First-principles data

With PET-OMat-S (machine-learned potential), we obtain for Au5MgP (P4/mmm) a C44 of 12.68 GPa, a Poisson's ratio from the Hill-averaged bulk and shear moduli of 0.430, a speed of sound (longitudinal, polycrystalline) of 3.089 km/s, a shear sound speed (polycrystalline) of 1.083 km/s and a θ_D from elastic constants of 139.2 K.

With PET-OMat-S (machine-learned potential), we obtain for ordered W1.5Mo0.5CuRu5 (P4/mmm) a C44 of 168.8 GPa, a Poisson's ratio from the Hill-averaged bulk and shear moduli of 0.298, a speed of sound (longitudinal, polycrystalline) of 5.791 km/s, a shear sound speed (polycrystalline) of 3.106 km/s and a θ_D from elastic constants of 427.0 K.